Simulation summary

Formula & Symmetry & Case & Functional & Result \\
\hline
monoclinic Na₃In₂CoO₆ & C2/m, #12 & - & DFT (PBEsol) & volume per atom 11.4 Å3/atom \\
LaPd2As2 & I4/mmm & (100) surface, 6.5 Å film & DFT (PBE) & mean NN distance 2.650 Å; slab thickness d between the centres of the outermost atoms 4.680 Å; min. internuclear distance 2.487 Å \\